At the HSE06 hybrid DFT level, a F_C-Al_Si pair in 4H-SiC (4H polytype, charge +1, spin 1/2, on the hexagonal site of Si and the quasi-cubic site of C, about Cs symmetry, nucleus: Si with 4 C at 1.84 to 1.90 Å, 3.15 Å from the atom with the most spin) (remark: this charge is never the stable one) shows a spin-up minus spin-down electron count in the atom's Voronoi cell of 0.019 electrons, a s-projected spin magnetization within the atom's PAW sphere of 0.010 electrons, a p-orbital spin population in the atom's PAW sphere of 0.003 electrons and an integrated d spin density inside the atomic PAW sphere of 0.001 electrons.

At the HSE06 hybrid DFT level, a Sb_Ge-B_Ge pair in diamond-cubic Ge (space group Fd-3m, cubic) (energetically preferred configuration in each charge state) shows a minimum principal component of the elastic dipole tensor for q = 0 (positive = expansive) of -5.7 eV, a P_2 (q = 0), elastic dipole tensor eigenvalue with P_1 ≤ P_2 ≤ P_3 (positive for expansion) of -5.7 eV and a P_1 in the 0 charge state (elastic dipole principal values ordered P_1 ≥ P_2 ≥ P_3, positive for dilatation of the crystal) of -4.5 eV.